Simulation summary

transition-state theory on HSE06-D3(BJ)//r2SCAN+rVV10 predicts that the reaction AlMe2* → AlMe* + Me* (further dissociation; following AlMe3 → AlMe2* + Me*; the grafted Al is bonded to two Ge of the surface) on clean buckled-dimer Ge(100)-p(2×2) (1.28 nm² cell) (remark: not checked against measurements) has a log10 of the rate constant of crossing the barrier in s⁻¹ (100 °C) of 1.4, a log10 of the rate constant of crossing the barrier in s⁻¹ (200 °C) of 3.7, a log10 of the rate constant of crossing the barrier in s⁻¹ (300 °C) of 5.1 and a log10 of the rate constant of crossing the barrier in s⁻¹ (400 °C) of 6.2.

transition-state theory on HSE06-D3(BJ)//r2SCAN+rVV10 with a CCSD(T) cluster correction predicts that the reaction O-BF2* + H2O → O-BF(OH)* + HF (co-reactant's ligand exchange; following O-H* + BF3 → O-BF2* + HF; the grafted B is bonded to one O of the surface) on (101) face of α-cristobalite (SiO$_2$) bearing 4.9 single silanols (≡Si–OH) per square nanometre (1.63 nm² cell) (remark: r2SCAN+rVV10 missed its lab check on barriers; the products lie above the transition state) has a log10 of the rate constant of crossing the barrier in s⁻¹ (from the adsorbed state, 300 °C) of 5.5 and a log10 of the rate constant of crossing the barrier in s⁻¹ (from the adsorbed state, 400 °C) of 6.5.

transition-state theory on r2SCAN+rVV10 predicts that the reaction O-H* + SiH2(NMe2)2 → O-SiH2(NMe2)* + HNMe2 (first ligand exchange) on hydroxylated α-Al2O3(0001), with 15.3 bridging OH per nm² (1.37 nm² cell) (remark: this method missed its lab check on barriers) has a log10 of the rate constant of crossing the barrier in s⁻¹ (from the adsorbed state, 100 °C) of 5.0, a log10 of the rate constant of crossing the barrier in s⁻¹ (from the adsorbed state, 200 °C) of 6.5, a log10 of the rate constant of crossing the barrier in s⁻¹ (from the adsorbed state, 300 °C) of 7.4 and a log10 of the rate constant of crossing the barrier in s⁻¹ (from the adsorbed state, 400 °C) of 8.0.

transition-state theory on HSE06-D3(BJ)//r2SCAN+rVV10 predicts that the etch step (*N)SiF3 + HF(g) + HF(g) → *NH + HF(g) + SiF4(g) (HF breaking the last Si-N back bond, with a second HF as the proton's relay; once the site has reacted with 2 HF) on a-Si$_3$N$_4$ (4.3 F nm⁻², 4.3 NH nm⁻²) (at the Si that starts bonded to F at 1.57, F at 1.57, F at 1.58 and N at 1.68 Å, whose 1.68 Å bond breaks, 1.16 nm² cell) (remark: r2SCAN+rVV10 missed its lab check on barriers; a higher saddle may lie on the way; a proton is already shared or passed in the adsorbed state; its edge-sharing tetrahedra may be unusually reactive; one patch of a glass that a learned potential made; one site of one small amorphous model; the reference surface relaxed to a lower form; the surface is metastable, as it has a lower form) has a log10 of the rate constant of crossing the barrier in s⁻¹ (from the adsorbed state, 25 °C) of -11.6, a log10 of the rate constant of crossing the barrier in s⁻¹ (from the adsorbed state, 250 °C) of -1.4 and a log10 of the rate constant of crossing the barrier in s⁻¹ (from the adsorbed state, 600 °C) of 4.1.

transition-state theory on r2SCAN+rVV10 predicts that the reaction SnCl3* → SnCl2* + Cl* (decomposition of an adsorbed fragment; the group's Cl moves to a surface Si atom that is three or more bonds from its site, and its Sn atom bonds to a surface Si atom that is three or more bonds from its site) at neighbouring atoms of two dimers in one row (Si-SnCl3 and Si-Cl) on otherwise bare Si(001)-2×1 (2.36 nm² cell) (remark: this method missed its lab check on barriers; a state with two lone dangling bonds may have a lower, spin-polarized form; the surface rearranged as it relaxed) has a log10 of the rate constant of crossing the barrier in s⁻¹ (400 °C) of 8.0, a log10 of the rate constant of crossing the barrier in s⁻¹ (600 °C) of 9.0, a log10 of the rate constant of crossing the barrier in s⁻¹ (800 °C) of 9.7 and a log10 of the rate constant of crossing the barrier in s⁻¹ (1000 °C) of 10.1.

transition-state theory on rev-vdW-DF2//r2SCAN+rVV10 predicts that the reaction AsH2* + H* → AsH* + H2(g) (elimination from an adsorbed fragment; the group's H leaves with the other site's H) at two bonded surface atoms (Ge-AsH2 and Ge-H) on otherwise passivated Si(110):H surface (1.25 nm² cell) (remark: not checked against measurements; its electronic state is in doubt) has a log10 of the rate constant of crossing the barrier in s⁻¹ (400 °C) of 2.5, a log10 of the rate constant of crossing the barrier in s⁻¹ (600 °C) of 5.2, a log10 of the rate constant of crossing the barrier in s⁻¹ (800 °C) of 6.9 and a log10 of the rate constant of crossing the barrier in s⁻¹ (1000 °C) of 8.0.

transition-state theory on HSE06-D3(BJ)//r2SCAN+rVV10 predicts that the reaction O-AlMeCl* + H2O → O-AlCl(OH)* + CH4 (co-reactant's ligand exchange; following O-H* + AlMe2Cl → O-AlMeCl* + CH4; the grafted Al is bonded to two O and one OH of the surface) on monoclinic HfO$_2$(001) bearing 7.6 bridging OH per nm² (hydroxylated) (1.06 nm² cell) (remark: r2SCAN+rVV10 missed its lab check on barriers; the barrier may be largely the molecule's release from another site) has a log10 of the rate constant of crossing the barrier in s⁻¹ (from the adsorbed state, 400 °C) of 5.2.